Q: What does ωB97M-V//r2SCAN+rVV10 give for the reaction Zr* + 4 F* + 3 Sn(acac)2(g) → Zr vacancy + ZrF(acac)3(g) + 3 SnF(acac)(g) at a top Zr atom (originally bonded to 6 F) on amorphous-phase ZrF₄ (in-plane supercell area: 1.39 nm2) (remark: r2SCAN+rVV10 missed its lab check on which materials etch; one site of one small amorphous model)?
A: The overall reaction energy, normalized per atom removed is 2.12 eV.

Q: What does HSE06-D3(BJ)//r2SCAN+rVV10 give for the reaction Ga* + 3 F* + 3 C2H6(g) → Ga vacancy + Ga(C2H5)3(g) + 3 HF(g) at a top Ga atom (originally bonded to 5 F) on amorphous-phase GaF₃ (in-plane supercell area: 1.39 nm2) (remark: r2SCAN+rVV10 missed its lab check on which materials etch; one site of one small amorphous model)?
A: The overall reaction energy, normalized per atom removed is 5.67 eV.

Task: estimate the rev-vdW-DF2//r2SCAN+rVV10 result for the reaction In* + 3 F* + CH3SH(g) → In vacancy + InF2(SCH3)(g) + HF(g) at a top In atom (originally bonded to 6 F) on InF₃(01-12) facet (in-plane supercell area: 1.17 nm2) (remark: r2SCAN+rVV10 missed its lab check on which materials etch).
Answer: overall reaction energy, normalized per atom removed 3.76 eV

Task: estimate the HSE06-D3(BJ)//r2SCAN+rVV10 result for the etch reaction ScF3(s) + PEt3(g) → ScF3(PEt3)(g) of ScF₃ (bulk) (Pm-3m) (remark: only r2SCAN+rVV10 has a lab check's verdict).
Answer: overall reaction energy, normalized per atom removed 2.18 eV

Task: estimate the HSE06-D3(BJ)//r2SCAN+rVV10 result for the etch reaction AlF3(s) + iPrOH(g) → AlF2(OiPr)(g) + HF(g) of AlF₃ (bulk) (R-3c) (remark: only r2SCAN+rVV10 has a lab check's verdict).
Answer: overall reaction energy, normalized per atom removed 3.57 eV

Q: What does r2SCAN+rVV10 give for the reaction Y* + 3 F* + 3 SiBr4(g) → Y vacancy + YBr3(g) + 3 SiFBr3(g) at a top Y atom (originally bonded to 8 F) on YF₃(010) facet (in-plane supercell area: 1.66 nm2) (remark: this method missed its lab check on which materials etch)?
A: The overall reaction energy, normalized per atom removed is 4.89 eV.

Task: estimate the rev-vdW-DF2//r2SCAN+rVV10 result for the reaction Hf* + 4 F* + 4 CF3COOH(g) → Hf vacancy + Hf(CF3COO)4(g) + 4 HF(g) at a top Hf atom (originally bonded to 6 F; already out on the surface, 6.3 Å from its lattice site) on fluorinated monoclinic HfO₂(-111) surface at a F coverage of 18.3 nm⁻² (after surface restructuring, in a cell of 1.31 nm²) (remark: r2SCAN+rVV10 missed its lab check on which materials etch; the surface has many rebuilt forms, and lower ones may exist; the surface is metastable, as it has a lower form).
Answer: overall reaction energy, normalized per atom removed 2.93 eV

Task: estimate the ωB97M-V//r2SCAN+rVV10 result for the reaction La* + 3 Cl* + H2O(g) → La vacancy + LaCl2(OH)(g) + HCl(g) at a top La atom (originally bonded to 8 Cl) on LaCl₃(10-10) facet (in-plane supercell area: 1.96 nm2) (remark: r2SCAN+rVV10 missed its lab check on which materials etch).
Answer: overall reaction energy, normalized per atom removed 5.93 eV

Task: estimate the ωB97M-V//r2SCAN+rVV10 result for the reaction Mn* + 2 Cl* + 2 iPrOH(g) → Mn vacancy + Mn(OiPr)2(g) + 2 HCl(g) at a top Mn atom (originally bonded to 5 Cl) on MnCl₂(10-14) facet (in-plane supercell area: 1.58 nm2) (remark: r2SCAN+rVV10 missed its lab check on which materials etch).
Answer: overall reaction energy, normalized per atom removed 4.94 eV

Q: What does r2SCAN+rVV10 give for the etch reaction HfF4(s) + 3 H2O(g) → HfF(OH)3(g) + 3 HF(g) of HfF₄ (bulk) (C2/c)?
A: The overall reaction energy, normalized per atom removed is 4.34 eV.

Task: estimate the ωB97M-V//r2SCAN+rVV10 result for the etch reaction CdF2(s) + H(Me2amd)(g) → CdF(Me2amd)(g) + HF(g) (Me2amd = N,N'-dimethylacetamidinate) of CdF₂ (bulk) (Fm-3m) (remark: only r2SCAN+rVV10 has a lab check's verdict).
Answer: overall reaction energy, normalized per atom removed 3.05 eV

Task: estimate the RPBE//r2SCAN+rVV10 result for the etch reaction SnF4(s) + 2 Htfac(g) → SnF2(tfac)2(g) + 2 HF(g) (tfac = trifluoroacetylacetonate) of SnF₄ (bulk) (I4/mmm) (remark: only r2SCAN+rVV10 has a lab check's verdict).
Answer: overall reaction energy, normalized per atom removed 0.30 eV

Q: What does rev-vdW-DF2//r2SCAN+rVV10 give for the reaction Cr* + 3 F* + 3 Al(CH3)3(g) → Cr vacancy + Cr(CH3)3(g) + 3 AlF(CH3)2(g) at a top Cr atom (originally bonded to 5 F) on CrF3(01-12) at its fivefold site (1.27 nm² cell) (remark: r2SCAN+rVV10 missed its lab check on which materials etch; includes a rearrangement of the surface; its electronic state is in doubt)?
A: The overall reaction energy, normalized per atom removed is 3.43 eV.

Q: What does RPBE//r2SCAN+rVV10 give for the etch reaction Ni(s) + 2 HCl(g) + 2 CO(g) → NiCl2(CO)2(g) + H2(g) of bulk Ni (Fm-3m) (remark: not checked against measurements)?
A: The overall reaction energy, normalized per atom removed is -0.73 eV.

Q: What does rev-vdW-DF2//r2SCAN+rVV10 give for the etch reaction Fe(s) + 2 HCl(g) + CO(g) → FeCl2(CO)(g) + H2(g) of bulk iron (Im-3m) (remark: not checked against measurements)?
A: The overall reaction energy, normalized per atom removed is 0.05 eV.

Task: estimate the HSE06-D3(BJ)//r2SCAN+rVV10 result for the etch reaction CuCl(s) + 2 CO(g) → CuCl(CO)2(g) of CuCl (bulk) (F-43m) (remark: only r2SCAN+rVV10 has a lab check's verdict).
Answer: overall reaction energy, normalized per atom removed 0.40 eV

Task: estimate the rev-vdW-DF2//r2SCAN+rVV10 result for the etch reaction LiF(s) + H2O(g) → Li(OH)(g) + HF(g) of LiF (bulk) (Fm-3m) (remark: only r2SCAN+rVV10 has a lab check's verdict).
Answer: overall reaction energy, normalized per atom removed 3.48 eV

Q: What does HSE06-D3(BJ)//r2SCAN+rVV10 give for the etch reaction CoCl2(s) + 2 Hdmae(g) → Co(dmae)2(g) + 2 HCl(g) (dmae = 2-dimethylaminoethoxide) of CoCl₂ (bulk) (R-3m) (remark: only r2SCAN+rVV10 has a lab check's verdict)?
A: The overall reaction energy, normalized per atom removed is 2.65 eV.

Q: What does rev-vdW-DF2//r2SCAN+rVV10 give for the reaction Pb* + 2 F* + HCOOH(g) → Pb vacancy + PbF(HCOO)(g) + HF(g) at a top Pb atom (originally bonded to 7 F) on β-PbF2(111) (1.35 nm² cell) (remark: r2SCAN+rVV10 missed its lab check on which materials etch; may include a rearrangement of the surface; the vacancy's form may be peculiar to r2SCAN+rVV10)?
A: The overall reaction energy, normalized per atom removed is 3.08 eV.

Task: estimate the r2SCAN+rVV10 result for the reaction Hf* + 4 F* + CO(g) → HfF4(CO)(g) at the added Hf atom (originally bonded to 6 F) on HfF4(100) with one added HfF4 unit (1.52 nm² cell) (remark: not checked against measurements).
Answer: overall reaction energy, normalized per atom removed 1.75 eV

Task: estimate the RPBE//r2SCAN+rVV10 result for the reaction Al* + 3 F* + N2H4(g) → Al vacancy + AlF3(N2H4)(g) at a top Al atom (originally bonded to 3 O and 3 F) on fluorinated α-Al₂O₃(0001) with 15.3 F/nm² (in-plane supercell area: 1.37 nm2) (remark: not checked against measurements).
Answer: overall reaction energy, normalized per atom removed 0.99 eV

Task: estimate the HSE06-D3(BJ)//r2SCAN+rVV10 result for the reaction Sn* + 4 F* + 3 HBr(g) → Sn vacancy + SnFBr3(g) + 3 HF(g) at a top Sn atom (originally bonded to 5 O and 1 F) on fluorinated rutile SnO2(110), with 9.3 F per nm² (1.29 nm² cell) (remark: r2SCAN+rVV10 missed its lab check on which materials etch; sensitive to the slab's thickness).
Answer: overall reaction energy, normalized per atom removed 3.74 eV

Q: What does ωB97M-V//r2SCAN+rVV10 give for the etch reaction CuBr(s) + TMEDA(g) → CuBr(TMEDA)(g) (TMEDA = tetramethylethylenediamine) of CuBr (bulk) (F-43m) (remark: only r2SCAN+rVV10 has a lab check's verdict)?
A: The overall reaction energy, normalized per atom removed is 0.29 eV.

Q: What does rev-vdW-DF2//r2SCAN+rVV10 give for the etch reaction FeF3(s) + 3 Hhfac(g) → Fe(hfac)3(g) + 3 HF(g) of FeF₃ (bulk) (R-3c) (remark: only r2SCAN+rVV10 has a lab check's verdict; another spin state is close in energy)?
A: The overall reaction energy, normalized per atom removed is 1.01 eV.